Simulation summary

With PET-MAD-S 1.6 (machine-learned potential), we obtain for beryllium oxide [P4₂/mnm, tetragonal] (-0.5% uniaxial deformation along [001]) an energy relative to the unstrained cell of 0.256 meV/atom and a uniaxial stress, positive in tension of -2.238 GPa.
Calculations on Cu2InGaTe4 [I-42m] (+1.5% biaxial strain in the (001) plane, other dimensions held) with LDA yield an energy relative to the unstrained cell of 4.650 meV/atom and a mean in-plane stress, positive in tension of 1.711 GPa.
Calculations on ordered Ba₀.₅Sr₀.₅MoO₄ [Pm, monoclinic] (biaxial ε_∥ = +1.6%, (100) plane) with GGA-PBEsol yield an energy relative to the unstrained cell of 1.241 meV/atom and a mean in-plane stress, positive in tension of 0.783 GPa.
Calculations on ordered Ga₀.₂₅Al₀.₇₅N [C2/m, monoclinic] (biaxial ε_∥ = -0.5%, (001) plane) with PET-MAD-S 1.6 (machine-learned potential) yield an energy relative to the unstrained cell of 0.666 meV/atom and a mean in-plane stress, positive in tension of -2.572 GPa.
With LDA, we obtain for PdMn₇ [Fm3̄m, cubic] (biaxial ε_∥ = -3%, (001) plane) (remark: doubtful) an energy relative to the unstrained cell of 22.38 meV/atom and a mean in-plane stress, positive in tension of -14.40 GPa.
With MACE-MPA-0 (machine-learned potential), we obtain for LaCuS₂ [P3m1, trigonal] (+2.25% [0001]/[11̄00] shear strain) an energy relative to the unstrained cell of 0.697 meV/atom and a shear stress of 0.423 GPa.
With PET-OMat-S+D3(BJ) (machine-learned potential), we obtain for ZnGeN2 [I-42d] (+1% biaxial strain in the (001) plane) an energy relative to the unstrained cell of 1.505 meV/atom and a mean in-plane stress, positive in tension of 2.078 GPa.
With r²SCAN, we obtain for AgSnGaF₆ [P3, trigonal] (biaxial ε_∥ = -1.5%, (0001) plane) an energy relative to the unstrained cell of 2.138 meV/atom and a mean in-plane stress, positive in tension of -1.689 GPa.
Calculations on VBiO₅ [C2/c, monoclinic] (biaxial ε_∥ = +0.75%, (001) plane) with r²SCAN yield an energy relative to the unstrained cell of 0.459 meV/atom and a mean in-plane stress, positive in tension of 0.624 GPa.
Calculations on ordered Sn₀.₅Ge₀.₂₅Si₀.₂₅ [Fmm2, orthorhombic] (biaxial ε_∥ = -1.5%, (100) plane) with GFN1-xTB (tight binding) (remark: doubtful: it relaxed to a cell whose proportions differ from the given one's by over 8%) yield an energy relative to the unstrained cell of 1.490 meV/atom and a mean in-plane stress, positive in tension of -0.442 GPa.
With r²SCAN, we obtain for SnGe7C2 [I-4m2] (-1% biaxial strain in the (100) plane) an energy relative to the unstrained cell of 1.605 meV/atom and a mean in-plane stress, positive in tension of -1.235 GPa.
Calculations on 2H-tungsten disulfide [P6₃/mmc, hexagonal] (+2.25% [0001]/[11̄00] shear strain) with r²SCAN+D3(BJ) yield an energy relative to the unstrained cell of 0.475 meV/atom and a shear stress of 0.370 GPa.